* GaSb (F-43m) with Si replacing 1.56% of the Sb atoms (2.7×10²⁰ cm⁻³), ordered neutral dopants, lattice constants fixed at pristine r2SCAN+rVV10 values: r²SCAN (remark: the same calculation in HSE06 missed its lab check) Δm*_opt/m*_opt due to SOC (undoped host, rigid bands, same p) 24 %